Calculated properties

| formula | space group | system | theory | calculated band gap [eV] | expt. |
|---|---|---|---|---|---|
| Ba2Nb2O7 | P-1 | - | an optimally tuned hybrid with spin-orbit coupling | 7.03 | - |
| Ca2HfO4 | Pbam | - | DD-RSH-CAM with spin-orbit coupling | 6.98 | - |
| defect chalcopyrite CdGa2Te4 | - | start: r²SCAN | GW (G₀W₀@r²SCAN) | 2.28 | - |
| spinel ZnFe2O4 | - | - | HSEsol | 2.25 | optical gap 1.9 eV |